First-principles data

Compound	Symmetry	Functional	Result
ordered Mg0.2Hg0.8Te	I-4	the study of doping limits (r²SCAN+rVV10, against HSE06's band edges)	p-type doping limit above the VBM -0.10 eV; n-type dopability limit below the conduction-band minimum (CBM) -0.28 eV
BiCuS2	Pnma	the study of doping limits (r²SCAN+rVV10, against HSE06's band edges)	p-type doping limit above the VBM 0.07 eV; n-type dopability limit below the conduction-band minimum (CBM) 0.31 eV; larger of the n-type and p-type doping limits 0.31 eV
CuMgInTe3	C222_1	the study of doping limits (r²SCAN+rVV10, against HSE06's band edges)	p-type doping limit above the VBM 0.33 eV; n-type dopability limit below the conduction-band minimum (CBM) 0.48 eV
MgCd2Se3	Cmc2_1	the study of doping limits (r²SCAN+rVV10, against HSE06's band edges)	p-type doping limit above the VBM 0.00 eV; n-type dopability limit below the conduction-band minimum (CBM) -0.52 eV
ordered ZnSe0.2S0.8	I-4	the study of doping limits (r²SCAN, against HSE06's band edges)	p-type doping limit above the VBM -0.28 eV; n-type dopability limit below the conduction-band minimum (CBM) 0.08 eV
cadmium titanate	Pna2_1	the study of doping limits (r²SCAN, against HSE06's band edges)	p-type doping limit above the VBM 1.54 eV; n-type dopability limit below the conduction-band minimum (CBM) 0.63 eV
Cs2In4O7	P-31m	the study of doping limits (r²SCAN, against HSE06's band edges)	p-type doping limit above the VBM 0.96 eV; n-type dopability limit below the conduction-band minimum (CBM) 0.61 eV
Ti3SnO8	P2/m	the study of doping limits (r²SCAN, against HSE06's band edges)	p-type doping limit above the VBM 1.26 eV; n-type dopability limit below the conduction-band minimum (CBM) 0.01 eV
Zn2SnSiP4	I-4	the study of doping limits (r²SCAN+rVV10, against HSE06's band edges)	p-type doping limit above the VBM 0.05 eV; n-type dopability limit below the conduction-band minimum (CBM) 0.35 eV
Mg3TeSe2	Cmc2_1	the study of doping limits (r²SCAN+rVV10, against HSE06's band edges)	p-type doping limit above the VBM 0.43 eV; n-type dopability limit below the conduction-band minimum (CBM) -0.37 eV; minimum of the electron and hole doping limits -0.37 eV
AgSbS	Pnma	the study of doping limits (r²SCAN+rVV10, against HSE06's band edges)	p-type doping limit above the VBM -0.56 eV
CsAuSe2	P4/mbm	the study of doping limits (r²SCAN, against HSE06's band edges)	p-type doping limit above the VBM 0.00 eV; n-type dopability limit below the conduction-band minimum (CBM) -0.10 eV
olivine-type cadmium orthogermanate	Pnma	the study of doping limits (r²SCAN, against HSE06's band edges)	p-type doping limit above the VBM 1.01 eV
antifluorite magnesium germanide	Fm-3m	the study of doping limits (r²SCAN, against HSE06's band edges)	p-type doping limit above the VBM -0.57 eV; n-type dopability limit below the conduction-band minimum (CBM) -0.572 eV
Pb2SbCl	R-3m	the study of doping limits (r²SCAN, against HSE06's band edges)	p-type doping limit above the VBM -0.68 eV
Li2SnSeS2	Cmc2_1	the study of doping limits (r²SCAN, against HSE06's band edges)	p-type doping limit above the VBM 0.91 eV